First-principles data

Mn2VCo4Ga (Amm2)
functional: DFT-r2SCAN
remark: doubtful
ΔEf: -0.3 eV/atom